Calculated properties

Ga2Al2N3As in Cm
functional: r²SCAN
lowest optical-branch frequency at the BZ center (negative for an imaginary mode): 105.1 cm⁻¹

MgLaY in I4mm
functional: r²SCAN+SOC
N(E) within ~0.4 eV of EF: 1.149 states/eV per atom

SrInO6I in P312
functional: r²SCAN
electron effective mass m*: 0.48 m₀

LuZr3N4 in Cmmm
functional: GGA-PBEsol
lowest optical-branch frequency at the BZ center (negative for an imaginary mode): 141.0 cm⁻¹
electron-phonon coupling strength λ: 0.567
electron MFP at 300 K: 6.778 nm

LiCu2PSe4 in I-42m
functional: r²SCAN
enthalpy of formation: -0.44 eV atom⁻¹

ZnIn3PSe4 in P1
functional: r²SCAN
enthalpy of formation: -0.67 eV atom⁻¹

NbIrCo4 in F-43m
functional: PET-OMat-S (machine-learned potential)
B0: 196 GPa

LaCuAl2Ga in I4mm
functional: HSE
c33: 131.3 GPa
c44: 72.84 GPa
isotropic Poisson ratio (VRH): 0.216
polycrystalline longitudinal elastic wave velocity vl: 5.443 km s⁻¹
vt (polycrystal): 3.277 km s⁻¹
ΘD (elastic): 401.3 K

CsOsF6 in R-3m
functional: r²SCAN
enthalpy of formation: -2.43 eV atom⁻¹

D022 TaPt3 in I4/mmm
functional: GGA-PBEsol
N(E) within ~0.2 eV of EF: 0.391 states/eV per atom
average vF: 5.291 10⁵ m/s
Voigt–Reuss–Hill shear modulus: 125.8 GPa
polycrystalline Young's modulus (Hill): 330.5 GPa
c11: 406.1 GPa
c12: 244.2 GPa

Sn3Si3GeC3 in Cm
functional: HSE
calculated bandgap energy: 0.00 eV

Cd2Mg2ZnSe5 in R3m
functional: GGA-PBEsol
hole effective mass mh* harmonically averaged over directions: 0.321 m₀